According to PBEsol, cubic PbZrO3 (space group Pm-3m) (started as Pm-3m) (remark: doubtful: it includes the strain energy of another functional's geometry) has an energy relative to the I4/m phase of -11.20 meV atom⁻¹. At the r²SCAN+D3(BJ) level, tin disulfide (space group P4$_2$/mnm, #136) (remark: doubtful: it includes the strain energy of another functional's geometry) shows an energy relative to the I4/m phase of 71.13 meV atom⁻¹. At the r²SCAN+D3(BJ)-ATM level, Sr2CdWO6 (space group Imm2) (remark: doubtful: it includes the strain energy of another functional's geometry) shows an energy relative to the I4/m phase of 53.82 meV atom⁻¹. According to PBE, tetragonal perovskite lead titanate (remark: doubtful: it relaxed to a cell whose proportions differ from the given one's by over 8%) has an energy relative to the I4/m phase of -1.82 meV atom⁻¹. According to PBE, Li$_6$NBr$_3$ (space group I4/m, #87) (initial space group Cm) has an energy relative to the I4/m phase of 0.000 meV atom⁻¹. According to r²SCAN+rVV10, O3-nickel dioxide (input structure in space group R$\bar{3}$m) (remark: doubtful: it includes the strain energy of another functional's geometry) has an energy relative to the I4/m phase of -27.44 meV atom⁻¹.